DFT results

| Compound | Space group | System | Method | Remark | Result |
|---|---|---|---|---|---|
| trigonal ordered In0.5Ga0.5N(11-20) slab | P3m1 | 5.0 Å slab | PET-MAD-S 1.6+D3(BJ) (machine-learned potential) | - | surface energy 1.71 J/m² |
| YbSi | - | film, in (001) orientation,, approx. thickness 8 Å, Sb instead of the outermost Si | PBE | - | density of states within about 0.2 eV of the Fermi level 1.409 states/eV per atom |
| SnSiGe2 | P-4m2 | neutral Ge-on-Sn antisite, 32-atom cell, from the pure elements | BLYP | doubtful: it includes the strain energy of another functional's geometry | defect formation energy -0.58 eV |
| rock-salt ScN(001) slab | - | 8.9 Å slab | PBE | doubtful: it includes the strain energy of another functional's geometry | surface energy 1.14 J/m² |
| rhombohedral CdSnS3 | R-3 | Bi replacing Cd, 1/6 substitution | PBEsol+D3(BJ) | - | computed widest gap near the Fermi level 0.531 eV; computed gap between filled and empty levels 0.000 eV |
| hexagonal NbMoS4 | P-6m2 | Sb replacing S (next to 3 Nb), x_Sb = 25% | rVV10 | - | lattice constant a 3.246 Å; lattice constant c 13.48 Å; mean distance from the doped site to its 3 nearest neighbours 3.044 Å; change in volume per atom 6.237 % |
| trigonal PtNiCuAl2(11-20) slab | P3m1 | 6.1 Å slab | SevenNet-0 (machine-learned potential) | - | surface energy 1.31 J/m² |
| B2 CsBr(110) slab | - | 15.0 Å slab | PBEsol | - | electron affinity 1.25 eV |
| monoclinic Al4AsPSb2 | Pm | - | PW91 | - | energy of formation -0.37 eV per atom |
| rhombohedral C3Si5(11-20) slab | R3m | 6.4 Å slab | MACE-MPA-0 (machine-learned potential) | - | surface energy 1.28 J/m² |
| rhombohedral GeSb2Se2Te2 | R3m | neutral Te vacancy defect (6-fold site), 28-atom supercell | PBE | - | computed gap between filled and empty levels 0.022 eV |
| AlAs | - | film, in (10-10) orientation,, ca. 14 Å thick | HSE06 | - | computed smallest direct gap 2.340 eV |
| trigonal Sn6C5Ge | P3m1 | As replacing C (site 5 of 5), 1/15 substitution | r2SCAN+rVV10 | - | substitution energy 0.11 eV |
| rhombohedral SnBiSbTe4 | R-3m | - | r2SCAN+rVV10 | - | hole mass (harmonic mean over directions) 0.150 m_e |
| zinc-blende SnC(110) slab | - | film thickness: 8.9 Å, termination: H | PBE0@PBE | - | computed band gap 3.17 eV |
| Sn2S3Se | Cm | sheet, 1 layer | PBE+D3(BJ) | doubtful | ionization potential 6.40 eV |